rev-vdW-DF2 on r2SCAN+rVV10 geometries gives the reaction Si-O + NH3 → Si-NH2 + H-O of one molecule with one Si-O bond in amorphous SiOₓ with x = 1.5 (modelled as Si44O66) (at one 1.62 Å bond picked as typical, with the attacked Si bonded to 3 O and 1 Si, and the leaving O to 2 Si at an angle of 150° to the bond) (remark: barely checked against measurements; the glass is a bond-switching model; probably about 0.2 eV too low, to judge by coupled cluster on molecules) an ETS (vs. free gas + empty glass) of 1.69 eV and a ΔE‡ relative to the molecule's lowest minimum beside the bond of 2.14 eV.

rev-vdW-DF2 on r2SCAN+rVV10 geometries predicts that the reaction Si-O + H2S → Si-SH + H-O of one molecule with one Si-O bond in borophosphosilicate glass with three B and two P to 14 Si (modelled as Si28B6P4O75) (at one 1.62 Å bond picked as typical, with the attacked Si bonded to 4 O, and the leaving O to 2 Si at an angle of 136° to the bond) (remark: barely checked against measurements; the glass is a bond-switching model; probably about 0.2 eV too low, to judge by coupled cluster on molecules) has an ETS (vs. free gas + empty glass) of 2.17 eV and a ΔE‡ relative to the molecule's lowest minimum beside the bond of 1.46 eV.

rev-vdW-DF2 on r2SCAN+rVV10 geometries predicts that the reaction Ge-O + HCl → Ge-Cl + H-O of one molecule with one Ge-O bond in GeO2 in non-crystalline form (for one 1.75 Å Ge–O bond chosen for its low-energy transition state, attacked Ge coordinated by 4 O, leaving O by 2 Ge, Ge–O–Ge angle 128°) (remark: barely checked against measurements; a learned potential made the glass; other bonds change too; probably about 0.2 eV too low, to judge by coupled cluster on molecules; the highest of 2 saddles; a higher saddle may lie on the way) has an ETS (vs. free gas + empty glass) of -0.01 eV and a ΔE‡ relative to the molecule's lowest minimum beside the bond of 0.42 eV.

HSE06-D3(BJ)//r2SCAN+rVV10 predicts that the etch step (*O)SiF3 + HCl(g) + H2O(g) → *OH + H2O(g) + SiClF3(g) (HCl breaking the last Si-O back bond, with H2O as the proton's relay; once the site has reacted with 2 HF) on α-cristobalite SiO2(101) with 4.9 single silanols per nm² (1.63 nm² cell) (remark: r2SCAN+rVV10 missed its lab check on barriers; a higher saddle may lie on the way; the saddle covers only a later part of the step; the saddle may be that of another motion) has a TS energy relative to isolated reactants of 0.03 eV.

r2SCAN+rVV10 gives the reaction N-Ta(NMe2)4* + N → N-Ta(NMe2)3(NMeCH2)* + NH (hydrogen abstraction by a radical; following N-H* + Ta(NMe2)5 → N-Ta(NMe2)4* + HNMe2; the grafted Ta is bonded to one N of the surface) on θ-TaN(0001) terminated by a full layer of NH at the sites of the next N layer (lateral cell area of 0.89 nm²) (remark: not checked against measurements; its electronic state is in doubt) an ETS relative to separated reactants of 0.33 eV and an overall energy barrier including desorption (largest rise from any state to a later one) of 0.86 eV.

PBE0-D3(BJ) on r2SCAN+rVV10 geometries gives the reaction Si-O + H2 → Si-H + H-O of one molecule with one Si-O bond in amorphous SiOₓ with x = 1.75 (modelled as Si40O70) (at one 1.62 Å bond picked as typical, with the attacked Si bonded to 4 O, and the leaving O to 2 Si at an angle of 125° to the bond) (remark: barely checked against measurements; the glass is a bond-switching model; probably about 0.2 eV too low, to judge by coupled cluster on molecules) an ETS (vs. free gas + empty glass) of 2.56 eV and a ΔE‡ relative to the molecule's lowest minimum beside the bond of 2.20 eV.

HSE06-D3(BJ)//r2SCAN+rVV10 with a CCSD(T) cluster correction predicts that the etch step (*C)3CH + NF2(g) → (*C)3C• + NHF2(g) (NF2• taking H) on diamond(111), with one H on each top C atom (0.88 nm² cell) (remark: this method missed its lab check on barriers; semilocal DFT tends to lower or remove radicals' barriers) has a TS energy relative to isolated reactants of 1.09 eV and an activation energy of the reverse reaction starting from the adsorbed products of 0.25 eV.

r2SCAN on r2SCAN+rVV10 geometries gives the reaction Se-Se + H2 → Se-H + H-Se of one molecule with one Se-Se bond in As2Se3 in non-crystalline form (3 typical bonds, averaged) (remark: barely checked against measurements; a learned potential made the glass; probably about 0.2 eV too low, to judge by coupled cluster on molecules; many such bonds gave no path) an ETS (vs. free gas + empty glass) of 1.72 eV and a ΔE‡ relative to the molecule's lowest minimum beside the bond of 1.25 eV.